Simulation summary

Within DFT (PBEsol), Sc2RhIr in P4/mmm is found to have a formation energy of -1.01 eV per atom.
CrMoSiO6 in P42nm, no. 102 was studied in r2SCAN+U, where its formation energy equals -2.41 eV per atom.
YScH2O2 in I-42d, no. 122 was studied in r2SCAN meta-GGA, where its formation energy equals -2.42 eV per atom.
Within r2SCAN meta-GGA, FePd2 in I4/mmm is found to have a formation energy of -0.16 eV per atom.
Within r2SCAN meta-GGA, Cs2TlCuTiTe4 in P212121 is found to have a formation energy of -0.89 eV per atom.
MnIn in P4/mmm was studied in r2SCAN meta-GGA, where its formation energy equals -0.03 eV per atom.
Within r2SCAN+rVV10, SnO2 in P42/mcm is found to have a formation energy of -1.20 eV per atom. When SnO2 (tetragonal, P42/mnm) is measured, the formation enthalpy is -580.7 kJ/mol (298 K).
Within r2SCAN meta-GGA, LiCu2Sb in I4/mmm, no. 139 is found to have a formation energy of -0.14 eV per atom.
Within r2SCAN meta-GGA, InNbO3 in Fd-3m is found to have a formation energy of -2.28 eV per atom.
CaLu3CO3 in Pm-3m, no. 221 was studied in r2SCAN meta-GGA, where its formation energy equals -2.59 eV per atom.
Cs2Cu5NiSe6 in P-4m2, no. 115 was studied in r2SCAN meta-GGA, where its formation energy equals -0.55 eV per atom.
Within r2SCAN meta-GGA, Pd6Te in R-3m, no. 166 is found to have a formation energy of -0.12 eV per atom.
Ba16CuZn3Ga4N16 in Pmmm, no. 47 was studied in optB86b-vdW, where its formation energy equals -0.61 eV per atom.
La3SiN4F in Pnma was studied in r2SCANh, where its formation energy equals -2.08 eV per atom.
Within r2SCAN meta-GGA, Hg2SiSe4 in P-42m, no. 111 is found to have a formation energy of -0.35 eV per atom.
SrCa3Si8 in P-3m1, no. 164 was studied in r2SCAN meta-GGA, where its formation energy equals -0.41 eV per atom.
Within r2SCAN meta-GGA, W2MoTc in Fm-3m, no. 225 is found to have a formation energy of 0.02 eV per atom.
Within HSE06 hybrid DFT, Na2Cd3HfO6 in Fddd is found to have a formation energy of -1.83 eV per atom.
Within DFT (PBEsol), Fe5Co5Al6Si4 in I-4, no. 82 is found to have a formation energy of -0.60 eV per atom.
Within r2SCAN meta-GGA, ScHf7Os8 in P4/mmm, no. 123 is found to have a formation energy of -0.76 eV per atom.
Within r2SCAN meta-GGA, BaPd2Sb2 in P4/nmm, no. 129 is found to have a formation energy of -0.87 eV per atom.
Within r2SCAN meta-GGA, BaSr3O4 in R-3, no. 148 is found to have a formation energy of -2.90 eV per atom.
magnesium tungstate in C2/m, no. 12 was studied in r2SCANh, where its formation energy equals -2.60 eV per atom. Measurements on MgWO4 (monoclinic, P2/c) find a formation enthalpy of -1535 kJ/mol (298 K).
Within r2SCAN meta-GGA, calcium titanate in Pna21, no. 33 is found to have a formation energy of -3.45 eV per atom. Measurements on CaTiO3 (orthorhombic perovskite, Pnma) find a formation enthalpy of -1660.6 kJ/mol (298 K).